Simulation summary

H-terminated Si(110) (apart from the reaction site), band of the Si-Si stretch of SiH3 bonded to Si (mixed with the motion of the slab's own bonds; one mode per cell) at the reacting site after the step SiH3CH3(g) → SiH3* + CH3* (at two bonded surface atoms (bare Si and bare Si)), 1.3 nm² cell by r2SCAN+rVV10 (remark: not checked against measurements; the product may have lower forms; less sure, as it couples to atoms that were held) -> infrared intensity (per cell, field normal to the surface) 0.1 km/mol
β-Si3N4(0001) functionalized with NH2 at 6.0/nm² and NH at 6.0/nm², band of the umbrella of CH3 bonded to N (4 modes per cell) at the reacting site before the step N-Hf(NH2)(NMe2)2* + NH3 → N-Hf(NH2)2(NMe2)* + HNMe2 (earlier: Hf(NMe2)4 binds at N-H and loses NMe2 as HNMe2, then NH3 replaces the grafted group's NMe2 with NH2, releasing HNMe2), 1.5 nm² cell by rev-vdW-DF2 (remark: not checked against measurements) -> infrared intensity (per cell, field normal to the surface) 2.4 km/mol
hydroxylated (101) face of α-cristobalite SiO2 with 4.9 OH nm⁻² present as single silanols, band of the bend of SH bonded to Hf (mixed with the torsion of OH bonded to Si; one mode per cell) at the reacting site after the step O-HfBr3* + H2S → O-HfBr2(SH)* + HBr (earlier: HfBr4 binds at O-H and loses Br as HBr), 1.6 nm² cell by rev-vdW-DF2 (remark: not checked against measurements; the product may have lower forms) -> infrared intensity (per cell, field normal to the surface) 0.3 km/mol
Ru(0001) with 0.25 ML of O in hcp hollows, (2×2), band of the umbrella of CH3 bonded to In (2 modes per cell) at the reacting site after the step InMe3 → InMe2* + Me*, 1.0 nm² cell by rev-vdW-DF2 (remark: not checked against measurements; the product may have lower forms) -> infrared intensity (per cell, field normal to the surface) 0.0 km/mol
bare iridium (111) substrate, band of the symmetric C-H stretch of CH3 bonded to Al (one mode per cell) at the reacting site before the step Cl* + AlMe2* → AlMe2Cl (earlier: AlMe2Cl monomer dissociates at its bond to Cl), 1.0 nm² cell by PBEsol (remark: not checked against measurements) -> infrared intensity (per cell, field normal to the surface) 1.8 km/mol
bare molybdenum (110) substrate, band of the wag of H bonded to B and Mo (2 modes per cell) at the reacting site after the step BH3 → BH2* + H*, 1.1 nm² cell by rev-vdW-DF2 (remark: not checked against measurements; the product may have lower forms) -> infrared intensity (per cell, field normal to the surface) 0.0 km/mol